Simulation summary

* Hg8AlSbSi2Te16(101) surface (P-4): r2SCAN+rVV10 surface energy per unit area 0.39 J m⁻²
* Ni3Pd4 (C2/m), (111) surface: r2SCAN surface energy per unit area 1.77 J m⁻²
* V2Re (I4/mmm), (103) surface: LDA surface energy per unit area 3.53 J m⁻²
* Sc2ZrN3(103) surface (Immm): r2SCAN surface energy per unit area 1.47 J m⁻²
* Ta7WSi16(10-12) surface (P3121): PBEsol surface energy per unit area 2.43 J m⁻²
* Lu5Ag2Sb(100) surface (I4/mcm): r2SCAN+rVV10 surface energy per unit area 1.37 J m⁻²
* Cr3Si-type Nb3Pt(110) surface: r2SCAN surface energy per unit area 2.73 J m⁻²
* Mg2Ta2Mo3N8 (Cmcm), (102) surface: r2SCAN surface energy per unit area 2.26 J m⁻²
* Sc2Ir3Al9(010) surface (Cmcm): r2SCAN surface energy per unit area 1.68 J m⁻²
* LaSc4O6(013) surface (Cmcm): r2SCAN surface energy per unit area 1.05 J m⁻²
* BaSrZrTiN4 (P4mm), (114) surface: r2SCAN (remark: may be polar) surface energy per unit area 1.25 J m⁻²
* CaO2(210) surface (Pa-3): r2SCAN+rVV10 surface energy per unit area 1.00 J m⁻²